Computed values

Task: estimate the r²SCAN result for Ga<sub>2</sub>InRh (Cmcm).
Answer: imaginary part of the interband dielectric function at 0.5 eV 25, imaginary part of the interband dielectric function at 0.75 eV 37, imaginary part of the interband dielectric function at 1 eV 39, imaginary part of the interband dielectric function at 1.25 eV 28, imaginary part of the interband dielectric function at 1.5 eV 26 and imaginary part of the interband dielectric function at 2 eV 21

Q: What does r²SCAN give for Rh<sub>5</sub>HfMg<sub>2</sub>B<sub>2</sub> (P4/mbm)?
A: The imaginary part of the interband dielectric function at 3 eV is 13 and the imaginary part of the interband dielectric function at 5 eV is 10.

Q: What does r²SCAN give for Y2Cu3Ag (P4mm)?
A: The imaginary part of the interband dielectric function at 3 eV is 11 and the imaginary part of the interband dielectric function at 5 eV is 7.6.

Q: What does r²SCAN give for Ba2Pd2Zn15 (R-3m)?
A: The imaginary part of the interband dielectric function at 3 eV is 11 and the imaginary part of the interband dielectric function at 5 eV is 4.8.

Task: estimate the r²SCAN result for Al<sub>6</sub>CuBa (P4/mmm).
Answer: imaginary part of the interband dielectric function at 3 eV 24 and imaginary part of the interband dielectric function at 5 eV 3.9

Task: estimate the r²SCAN result for Ni<sub>4</sub>MnEr (F-43m).
Answer: imaginary part of the interband dielectric function at 0.5 eV 66, imaginary part of the interband dielectric function at 0.75 eV 60, imaginary part of the interband dielectric function at 1 eV 62, imaginary part of the interband dielectric function at 1.25 eV 39, imaginary part of the interband dielectric function at 1.5 eV 37 and imaginary part of the interband dielectric function at 2 eV 22

Task: estimate the r²SCAN result for Ag<sub>2</sub>PtMg<sub>4</sub> (R-3m).
Answer: imaginary part of the interband dielectric function at 3 eV 6.5 and imaginary part of the interband dielectric function at 5 eV 3.5

Task: estimate the r²SCAN result for PbIr<sub>2</sub>Ce<sub>2</sub> (P4/mbm).
Answer: imaginary part of the interband dielectric function at 0.5 eV 67, imaginary part of the interband dielectric function at 0.75 eV 44, imaginary part of the interband dielectric function at 1 eV 35, imaginary part of the interband dielectric function at 1.25 eV 35, imaginary part of the interband dielectric function at 1.5 eV 42 and imaginary part of the interband dielectric function at 2 eV 31

Task: estimate the r²SCAN result for Sr2Pd2Ge3 (Cmcm).
Answer: imaginary part of the interband dielectric function at 3 eV 12 and imaginary part of the interband dielectric function at 5 eV 6.3

Task: estimate the r²SCAN result for ZrHf<sub>2</sub> (Cmcm).
Answer: imaginary part of the interband dielectric function at 0.5 eV 21, imaginary part of the interband dielectric function at 0.75 eV 41, imaginary part of the interband dielectric function at 1 eV 44, imaginary part of the interband dielectric function at 1.25 eV 31, imaginary part of the interband dielectric function at 1.5 eV 29 and imaginary part of the interband dielectric function at 2 eV 28

Task: estimate the r²SCAN result for CrV<sub>3</sub>Hf<sub>2</sub> (R-3m).
Answer: imaginary part of the interband dielectric function at 3 eV 18 and imaginary part of the interband dielectric function at 5 eV 7.8

Q: What does r²SCAN give for SnRh<sub>4</sub>Ge<sub>3</sub> (Pm)?
A: The imaginary part of the interband dielectric function at 0.5 eV is 21, the imaginary part of the interband dielectric function at 0.75 eV is 12, the imaginary part of the interband dielectric function at 1 eV is 11, the imaginary part of the interband dielectric function at 1.25 eV is 14, the imaginary part of the interband dielectric function at 1.5 eV is 18 and the imaginary part of the interband dielectric function at 2 eV is 19.